At the PBE level, YPS [No. 11] (under uniaxial strain of +2% in the [100] direction) shows a calculated smallest direct gap of 5.511 eV. At the PBE level, lead(II) zirconate [No. 62] shows a mean electron mass of 0.40 electron masses. At the PBEsol level, GaAl₃N₄ [No. 215] (at 4 GPa) shows a lowest optical phonon at the zone centre (negative if imaginary) of 243.2 cm⁻¹, a mean electronic relative permittivity of 4.875, a long-wavelength refractive index (mean over directions) of 2.208 and a birefringence (extraordinary less ordinary index) of 0.000. At the PBE+D3(BJ) level, SnMoS2Se2 [P3m1] (-0.8% biaxial strain in the (0001) plane) shows a density of states within about 0.2 eV of the Fermi level of 0.256 states/eV per atom, an energy relative to the unstrained cell of 1.813 meV/atom and a mean in-plane stress, positive in tension of -1.338 GPa.